{"compound": "WLi₆N₄", "space_group": "#137", "method": "DD-r2SCANH with spin-orbit coupling", "difference between the lowest direct and fundamental band gaps (E_dir − E_g) in DD-r2SCANH [eV]": 0.04}
{"compound": "scheelite-type ReAgO₄", "method": "DD-r2SCANH with spin-orbit coupling", "difference between the lowest direct and fundamental band gaps (E_dir − E_g) in DD-r2SCANH [eV]": 0.13}
{"compound": "3R-InSe", "method": "DD-r2SCANH with spin-orbit coupling", "difference between the lowest direct and fundamental band gaps (E_dir − E_g) in DD-r2SCANH [eV]": 0.00}
{"compound": "VO₂F·H₂O", "space_group": "#8", "method": "DD-r2SCANH", "difference between the lowest direct and fundamental band gaps (E_dir − E_g) in DD-r2SCANH [eV]": 0.76}